First-principles data

Formula; Symmetry; Method; Average Bader volume of K [Å³]; Average Bader volume of Na [Å³]; Average Bader volume of Zn [Å³]; Average Bader volume of F [Å³]
potassium sodium zinc fluoride KNa₂ZnF₅; Immm; r²SCAN; 19.6; 8.5; 8.1; 15.7